PET-OMat-S (machine-learned potential) run on Ga6Se5S [P3m1, No. 156], neutral missing selenium atom (site 2 of 5), 36-atom supercell, referenced to the pure elements (remark: doubtful: it includes the strain energy of another functional's geometry) finished: E_f = 2.3 eV
HSE run on orthorhombic perovskite YGaO3, substitutional barium impurity at the yttrium site, 1 of 8 replaced (remark: doubtful: it includes the strain energy of another functional's geometry) finished: substitution energy = 6.2 eV